crystal & symmetry & case & method & mean outward shift of the defect site's first shell of neighbours [Å] & largest shift of a host atom [Å] \\
\hline
MnRh$_4$NiGa$_2$ intermetallic & P4/mmm & neutral gallium monovacancy (VGa) (site 1 of 2), 32-atom supercell & GGA-PBEsol & -0.067 & 0.067 \\
indium gallium antimonide (InGa$_3$Sb$_4$) & Pm & neutral antimony monovacancy (VSb) (site 2 of 4), 32-atom supercell & r²SCAN & -0.708 & 2.871 \\